aqueous [Cu(C3H6NO3)(H2O)2], T-shaped, singlet, ligand bound by 1 amine N, protonated at alcohol O; ligand, in any protonation state: L-serinate by B3LYP-D4/C-PCM with 12 explicit outer waters => average Cu–N(amino) bond distance 1.981 Å, Cu–water bond distance (avg.) 2.136 Å, hydrogen-bond number N_HB (donor: solute, acceptor: outer waters) 3, number of solute–outer water hydrogen bonds with the solute as acceptor 7
[Cu(NH2OH)(H2O)5]²⁺ complex in water, octahedral, doublet, ligand bound by 1 amine N, protonated at O on N; ligand, in any protonation state: hydroxylamine by B3LYP-D4/C-PCM with 12 explicit outer waters => average Cu–N(amino) bond distance 2.037 Å, Cu–water bond distance (avg.) 2.188 Å, hydrogen-bond number N_HB (donor: solute, acceptor: outer waters) 9, number of solute–outer water hydrogen bonds with the solute as acceptor 3